We ran HSE06 on the (100) face of Y2CaS4 (space group Pnma, no. 62) (terminated by a half-occupied layer of S over a half-occupied layer of S, Y, Ca, Y, S, S, S, S, Y, Ca, Y and 2 S, from the bulk band edges) and found that its CBM depth below vacuum is 4.34 eV.
We ran r2SCAN on the (001) face of RuBaO4 (space group P21/c, no. 14) (terminated by a half-occupied layer of O over Ba, from the bulk band edges) and found that its CBM depth below vacuum is 4.29 eV.
When the (110) surface of PbPo (space group Fm-3m) (ending in half a plane of PbPo over PbPo, from the bulk band edges) is calculated with r2SCAN+rVV10, the CBM depth below vacuum is 4.10 eV.
We ran r2SCAN+rVV10 on the (100) surface of BaGa2Sb2 (space group Pnma) (ending in GaSb over Sb, from the bulk band edges) and found that its CBM depth below vacuum is 4.38 eV.